First-principles data

Compound & Symmetry & Case & Method & Remark & Result \\
\hline
SbAs$_{7}$ & No. 6 & - & DFT-LDA & doubtful & D(E) averaged from about 0.2 eV below to about 0.2 eV above E$_{F}$ 0.104 states/eV per atom \\
BiSbSTe2 & Cm & -1.6% biaxial strain in the (100) plane & PET-OMat-S+D3(BJ) (machine-learned potential) & - & volume 29.4 Å^3/atom \\
Sc$_{4}$YN$_{5}$ & No. 87 & +1% biaxial strain parallel to (110) & PET-MAD-S 1.6 (machine-learned potential) & - & volume 12.2 Å^3/atom \\
MoTiNbN$_{3}$ & No. 38 & +0.8% biaxial strain parallel to (001) & r2SCAN meta-GGA & - & volume 10.3 Å^3/atom \\